the transition state of the gas-phase silylation Ru(CH3)Cp(CO)2 + Si2H6 → Ru(SiH3)Cp(CO)2 + SiH3CH3, singlet path by ωB97X-D3(BJ) -> Si···C separation in the nascent bond 2.19 angstrom, Mayer's bond order for the nascent silicon-carbon bond 0.53
the transition state of the gas-phase silylation Si(CH3)4 + Si2H6 → CH3Si(CH3)2SiH3 + SiH3CH3, singlet path by ωB97X-D3(BJ) -> length of the breaking Si–C bond 2.15 angstrom, Mayer bond index of the breaking Si···C bond 0.54, breaking Si–Si bond length 2.59 angstrom, MBO of the breaking Si–Si bond 0.55, silicon–silicon separation in the developing bond 2.79 angstrom, Mayer bond order of the forming Si-Si bond 0.38
ligand-exchange pathway from SiCl(CH3)3 + SiH2Cl2 to SiCl2(CH3)2 + SiH2ClCH3 in the gas phase by ωB97X-D3(BJ) -> distance between the Si and C atoms of the reacting bond in the first reactant 1.86 angstrom, Mayer bond order of the reacting Si-C bond in the first reactant 1.15, Si partial charge in the first reactant (Hirshfeld scheme) 0.39 e, r(Si-Cl) for the reacting bond of reactant 2 2.04 angstrom, Mayer bond index for the Si-Cl bond that reacts in the second reactant 1.18, q_Hirshfeld(Si) in reactant 2 0.35 e
second intermediate in the aqueous cleavage of the Si-C bond of Si(OH)F2-CH2SiH3 (a cluster model of SiC or SiCO) by HF2⁻, 3 further explicit waters, etchant at 1 mol/L, associative path; at this point: adduct by B3LYP-D4/C-PCM -> Si–C distance to the leaving group 1.857 angstrom
gaseous Si(iPr)F3, name: trifluoro(isopropyl)silane by ωB97X-D3(BJ) -> center–ligand internuclear distance R(Si–C) 1.840 angstrom, center–ligand internuclear distance R(Si–F) 1.587 angstrom, smallest carbon–silicon–fluorine angle 111 °, largest ∠C–Si–F 112 °, ∠F–Si–F 107 °
intermediate in the aqueous cleavage of the Si-C bond of Si(OSiH3)3-CH3 (a cluster model of a low-k organosilicate) by water, 3 further explicit waters, in pure water, associative path; at this point: adduct by B3LYP-D4/C-PCM (remark: a structure keeps a stray imaginary mode) -> Si–C distance to the leaving group 1.875 angstrom
the gas-phase reaction RuO4 + Si(CH3)(OSiH3)3 → RuO3(OSi(OSiH3)3)(CH3), second reactant: a molecular model of a methyl; surface modeled: a low-k organosilicate by ωB97X-D3(BJ) (remark: a species has a lower, rearranged form) -> product Si-C distance for the bond that was broken 3.50 angstrom, residual Si···C Mayer bond order in the product after cleavage of that bond 0.00, interatomic distance R(Ru-C) of the newly created bond in the product 2.12 angstrom, Mayer bond order (MBO) of the newly formed Ru–C bond in the product 0.89, interatomic distance R(Si-O) of the newly created bond in the product 1.63 angstrom, Mayer bond order (MBO) of the newly formed Si–O bond in the product 1.13
gaseous SiMe(OSiH3)⁺, doublet, cation of: methyl(siloxo)silicon by ωB97X-D3(BJ) -> center–ligand internuclear distance R(Si–C) 1.859 angstrom, center–ligand internuclear distance R(Si–O) 1.558 angstrom, C-Si-O angle (at the central atom) 117 degrees
the first transition state in the aqueous cleavage of the Si-C bond of SiF3-CH3 (a cluster model of a low-k organosilicate) by OH⁻, 3 further explicit waters, etchant at 1 mol/L, associative path; at this point: Si-O forms and H transfer by B3LYP-D4/C-PCM -> Si–C distance to the leaving group 1.820 angstrom, abs(ν_imag) 42 1/cm, interatomic distance r(Si-O) for the developing bond 2.952 angstrom, angle between the incoming and leaving groups at the reaction center 80 °
post-reactive complex for Co(CH2CHCH2)(CO)3 + Si2H6 → CoH(CO)3 + CH2CHCH2SiH2SiH3 (ligand exchange, gas phase), singlet spin state by ωB97X-D3(BJ) -> distance between the Si and C atoms that become bonded in the reaction 1.89 angstrom, Si-C MBO (bond formed on reaction) 1.04
gaseous Si(iBu)F2⁺, singlet, cation of: difluoro(isobutyl)silicon by ωB97X-D3(BJ) -> center–ligand internuclear distance R(Si–C) 1.811 angstrom, center–ligand internuclear distance R(Si–F) 1.554 angstrom, angle between the Si–C and Si–F bonds 123 °, ∠F–Si–F 112 °
second intermediate in the aqueous cleavage of the Si-C bond of Si(OH)3-CH(SiH3)2 (a cluster model of SiC or SiCO) by acid hydrolysis with H3O⁺, 3 further explicit waters, etchant at 1 mol/L, dissociative path; at this point: with the bond broken and nothing in its place by B3LYP-D4/C-PCM -> Si–C distance to the leaving group 3.886 angstrom
first transition state in the aqueous cleavage of the Si-C bond of Si(OH)3-CH2Cl (a cluster model of a low-k film, as made or after a plasma) by OH⁻, 3 further explicit waters, etchant at 1 mol/L, associative path; at this point: Si-O forms and H transfer by B3LYP-D4/C-PCM -> Si–C distance to the leaving group 1.893 angstrom, abs(ν_imag) 143 1/cm, interatomic distance r(Si-O) for the developing bond 2.445 angstrom, angle between the incoming and leaving groups at the reaction center 77 °
gaseous SiMeEt⁻, doublet, anion of: ethyl(methyl)silicon by ωB97X-D3(BJ) -> center–ligand internuclear distance R(Si–C) 1.960 angstrom, ∠C–Si–C 95 °
gaseous SiEtCl3 by PBE0-D3(BJ) -> central-atom-to-ligand Si-C distance 1.848 angstrom, central-atom-to-ligand Si-Cl distance 2.042 angstrom, partial charge on the central Si from IAO population analysis 1.15 e, Bader charge of the central Si atom 2.90 e
first transition state in the aqueous cleavage of the Si-C bond of Si(CH2SiH3)(OH)2-CH2SiH3 (a cluster model of SiC or SiCO) by OH⁻, 3 further explicit waters, etchant at 1 mol/L, associative path; at this point: Si-O forms by B3LYP-D4/C-PCM -> Si–C distance to the leaving group 1.887 angstrom, abs(ν_imag) 160 1/cm, interatomic distance r(Si-O) for the developing bond 2.227 angstrom, angle between the incoming and leaving groups at the reaction center 85 °
second intermediate in the aqueous cleavage of the Si-C bond of Si(OH)3-CH2SiH3 (a cluster model of SiC or SiCO) by HF with H3O⁺, 3 further explicit waters, etchant at 1 mol/L, its parts already together, dissociative path; at this point: with the bond broken and nothing in its place by B3LYP-D4/C-PCM -> Si–C distance to the leaving group 3.623 angstrom
third transition state in the aqueous cleavage of the Si-C bond of SiF3-CH3 (a cluster model of a low-k organosilicate) by F⁻, 1 further explicit water, etchant at 1 mol/L, associative path; at this point: Si-C breaks and H transfer by B3LYP-D4/C-PCM -> Si–C distance to the leaving group 2.150 angstrom, abs(ν_imag) 1479 1/cm
gaseous SiEt2Cl2, name: dichlorodiethylsilane by ωB97X-D3(BJ) -> center–ligand internuclear distance R(Si–C) 1.854 angstrom, center–ligand internuclear distance R(Si–Cl) 2.058 angstrom, ∠C–Si–C 114 °, angle between the Si–C and Si–Cl bonds 109 °, ∠Cl–Si–Cl 107 °
transition state of the gas-phase ligand exchange Pt(CH3)2(cod) + SiH2Cl2 → Pt(CH3)(cod)Cl + SiH2ClCH3, singlet path; cod: 1,5-cyclooctadiene by ωB97X-D3(BJ) -> Si···C separation in the nascent bond 1.95 angstrom, Mayer's bond order for the nascent silicon-carbon bond 0.92
gaseous SiMe2Cl⁺, singlet, cation of: chlorodimethylsilicon by ωB97X-D3(BJ) -> center–ligand internuclear distance R(Si–C) 1.818 angstrom, Si–Cl separation 1.969 angstrom, ∠C–Si–C 125 °, smallest carbon–silicon–chlorine angle 117 °, largest ∠C–Si–Cl 118 °
first transition state in the aqueous cleavage of the Si-C bond of Si(OSiH3)3-CH3 (a cluster model of a low-k organosilicate) by OH⁻ with N(CH3)4⁺, 3 further explicit waters, etchant at 1 mol/L, its parts already together, associative path; at this point: Si-O forms by B3LYP-D4/C-PCM -> Si–C distance to the leaving group 1.855 angstrom, abs(ν_imag) 120 1/cm, interatomic distance r(Si-O) for the developing bond 2.443 angstrom, angle between the incoming and leaving groups at the reaction center 81 °
the second intermediate in the aqueous cleavage of the Si-C bond of SiF3-CH3 (a cluster model of a low-k organosilicate) by F⁻ with NH4⁺, 3 further explicit waters, etchant at 1 mol/L, its parts already together, associative path; at this point: adduct by B3LYP-D4/C-PCM -> Si–C distance to the leaving group 1.899 angstrom, d(Si–O) of the new bond 2.054 angstrom, new bond–leaving group bond angle 89 °
second transition state in the aqueous cleavage of the Si-C bond of SiF3-CH3 (a cluster model of a low-k organosilicate) by HF, 1 further explicit water, etchant at 1 mol/L, associative path; at this point: Si-O forms, Si-C breaks and H transfer by B3LYP-D4/C-PCM -> Si–C distance to the leaving group 2.008 angstrom, abs(ν_imag) 1174 1/cm, interatomic distance r(Si-O) for the developing bond 3.040 angstrom, angle between the incoming and leaving groups at the reaction center 58 °